trigonal Ti$_{2}$Ge$_{2}$N$_{5}$ in P$\bar{3}$m1 by r2SCAN -> logarithmic moment ω$_{log}$ of the Eliashberg spectral function at the r2SCAN level 30.5 meV, intrinsic London penetration depth calculated with r²SCAN 87 nm, coherence length ξ of the defect-free superconductor calculated with the r2SCAN functional 65 nm, r2SCAN superconducting gap anisotropy on the Fermi surface 23 %, twice the first moment of the Eliashberg function α²F(ω) in r2SCAN 958 meV²